{"compound": "bare (100) surface of TiN", "system": "ordered monolayer of the phosphonic acid C6H2F5O3P (R-PO(OH)2 → RPO3H* + ½ H2, R = pentafluorophenyl), coverage 2.8 molecules nm⁻², 1 per surface cell", "method": "rev-vdW-DF2", "remark": "not checked against measurements", "monolayer formation energy per molecule from the uncoated substrate and the vapor (negative values favorable) [eV]": -3.11, "areal reaction energy ΔE/A (uncoated surface and gas as reference, ΔE < 0 favorable) [eV/nm²]": -8.7, "WF of the uncoated surface [eV]": 3.20}
{"compound": "clean platinum (111) surface", "system": "ordered monolayer of the carboxylic acid C13H10O2 (R-COOH → RCOO* + ½ H2, R = biphenyl-4-yl), coverage 4.28 molecules nm⁻², 2 per surface cell", "method": "r²SCAN+rVV10 on rev-vdW-DF2 geometries", "remark": "not checked against measurements", "monolayer formation energy per molecule from the uncoated substrate and the vapor (negative values favorable) [eV]": -1.06, "WF of the uncoated surface [eV]": 5.83}
{"compound": "bare (101̄0) surface of GaN", "system": "ordered monolayer of the thiol C6H6S (R-SH → RS* + H*, R = phenyl, H* on a surface anion), coverage 2.43 molecules nm⁻², 2 per surface cell", "method": "rev-vdW-DF2", "remark": "not checked against measurements", "monolayer formation energy per molecule from the uncoated substrate and the vapor (negative values favorable) [eV]": -3.21, "areal reaction energy ΔE/A (uncoated surface and gas as reference, ΔE < 0 favorable) [eV/nm²]": -7.8}
{"compound": "clean copper (110) surface", "system": "ordered monolayer of the amine C18H39N (R-NH2 → RNH2*, R = octadecyl), coverage 3.72 molecules nm⁻², 1 per surface cell", "method": "BEEF-vdW on rev-vdW-DF2 geometries", "remark": "not checked against measurements; a thicker slab binds a little more weakly", "monolayer formation energy per molecule from the uncoated substrate and the vapor (negative values favorable) [eV]": -1.68}
{"compound": "clean ruthenium (101̄0) surface", "system": "ordered monolayer of the amine C12H27N (R-NH2 → RNH2*, R = dodecyl), coverage 4.36 molecules nm⁻², 1 per surface cell", "method": "optB88-vdW on rev-vdW-DF2 geometries", "remark": "not checked against measurements", "monolayer formation energy per molecule from the uncoated substrate and the vapor (negative values favorable) [eV]": -2.58}
{"compound": "bare W(110)", "system": "ordered monolayer of the sulfonic acid C18H38O3S (R-SO3H → RSO3* + ½ H2, R = octadecyl), 4.04 molecules per nm², 2 per cell", "method": "rev-vdW-DF2", "remark": "not checked against measurements", "monolayer formation energy per molecule from the uncoated substrate and the vapor (negative values favorable) [eV]": -3.84, "areal reaction energy ΔE/A (uncoated surface and gas as reference, ΔE < 0 favorable) [eV/nm²]": -15.5, "WF of the uncoated surface [eV]": 5.06}
{"compound": "clean silver (111) surface", "system": "ordered monolayer of the phosphonic acid C12H11O3P (R-PO(OH)2 → RPO3H* + ½ H2, R = biphenyl-4-yl), coverage 3.47 molecules nm⁻², 1 per surface cell", "method": "BEEF-vdW on rev-vdW-DF2 geometries", "remark": "not checked against measurements", "monolayer formation energy per molecule from the uncoated substrate and the vapor (negative values favorable) [eV]": -1.17, "WF of the uncoated surface [eV]": 4.68}
{"compound": "Si(111), with one H on each top Si atom", "system": "ordered monolayer of the alkene C13H24 (Si-H* + R-CH=CH2 → Si-CH2CH2R*, R = undec-10-enyl), 5.21 molecules per nm², 2 per cell", "method": "optB88-vdW on rev-vdW-DF2 geometries", "remark": "not checked against measurements", "monolayer formation energy per molecule from the uncoated substrate and the vapor (negative values favorable) [eV]": -1.85}
{"compound": "hydroxylated α-Al₂O₃(11̄02) with 4.1 terminal and 4.1 bridging OH per nm²", "system": "ordered monolayer of the aminosilane C22H49NSi (O-H* + R-SiMe2(NMe2) → O-SiMe2R* + HNMe2, R = octadecyl), coverage 2.74 molecules nm⁻², 2 per surface cell", "method": "BEEF-vdW on rev-vdW-DF2 geometries", "remark": "not checked against measurements", "monolayer formation energy per molecule from the uncoated substrate and the vapor (negative values favorable) [eV]": -1.88}
{"compound": "clean rhodium (111) surface", "system": "ordered monolayer of the sulfonic acid C18H38O3S (R-SO3H → RSO3* + ½ H2, R = octadecyl), coverage 4.02 molecules nm⁻², 1 per surface cell", "method": "BEEF-vdW on rev-vdW-DF2 geometries", "remark": "not checked against measurements", "monolayer formation energy per molecule from the uncoated substrate and the vapor (negative values favorable) [eV]": -1.92, "WF of the uncoated surface [eV]": 5.35}
{"compound": "bare (101̄0) surface of AlN", "system": "ordered monolayer of the thiol C12H23F3S (R-SH → RS* + H*, R = 12,12,12-trifluorododecyl, H* on a surface anion), coverage 3.24 molecules nm⁻², 1 per surface cell", "method": "r²SCAN+rVV10 on rev-vdW-DF2 geometries", "remark": "not checked against measurements", "monolayer formation energy per molecule from the uncoated substrate and the vapor (negative values favorable) [eV]": -4.13}
{"compound": "clean rhenium (0001) surface", "system": "ordered monolayer of the amine C10H6F17N (R-NH2 → RNH2*, R = 1H,1H,2H,2H-perfluorodecyl), coverage 2.54 molecules nm⁻², 1 per surface cell", "method": "optB88-vdW on rev-vdW-DF2 geometries", "remark": "not checked against measurements", "monolayer formation energy per molecule from the uncoated substrate and the vapor (negative values favorable) [eV]": -2.29}
{"compound": "bare β-Mo₂N(001)", "system": "ordered monolayer of the carboxylic acid C5H10O2 (R-COOH → RCOO* + ½ H2, R = butyl), coverage 3.69 molecules nm⁻², 2 per surface cell", "method": "optB88-vdW on rev-vdW-DF2 geometries", "remark": "not checked against measurements; r2SCAN+rVV10's magnetism here may be an artefact; the uncoated surface has a lower, rebuilt form", "monolayer formation energy per molecule from the uncoated substrate and the vapor (negative values favorable) [eV]": -2.95}
{"compound": "clean gold (111) surface", "system": "ordered monolayer of C6H6O (R-OH → RO* + ½ H2, R = phenyl), coverage 4.58 molecules nm⁻², 2 per surface cell", "method": "optB88-vdW on rev-vdW-DF2 geometries", "remark": "not checked against measurements; without the herringbone reconstruction", "monolayer formation energy per molecule from the uncoated substrate and the vapor (negative values favorable) [eV]": 0.28}
{"compound": "bare Ti(0001)", "system": "ordered monolayer of the phosphonic acid C10H6F17O3P (R-PO(OH)2 → RPO3H* + ½ H2, R = 1H,1H,2H,2H-perfluorodecyl), 2.25 molecules per nm², 1 per cell", "method": "rev-vdW-DF2", "remark": "not checked against measurements; r2SCAN+rVV10's magnetism here may be an artefact; without spin, though the layer may be magnetic", "monolayer formation energy per molecule from the uncoated substrate and the vapor (negative values favorable) [eV]": -4.82, "areal reaction energy ΔE/A (uncoated surface and gas as reference, ΔE < 0 favorable) [eV/nm²]": -10.8}
{"compound": "bare tetragonal SrTiO3(001), TiO2-ended", "system": "ordered monolayer of the thiol C6H6S (R-SH → RS* + H*, R = phenyl, H* on a surface anion), coverage 4.95 molecules nm⁻², 3 per surface cell", "method": "BEEF-vdW on rev-vdW-DF2 geometries", "remark": "not checked against measurements; not every molecule is bonded to the surface; protons moved, so the layer isn't quite the equation's product", "monolayer formation energy per molecule from the uncoated substrate and the vapor (negative values favorable) [eV]": -0.81}